Simulation summary

crystal, space group, functional, volume [Å³ per atom]
CdCa₃Se₄, Pm3̄m, r2SCAN+rVV10, 25.0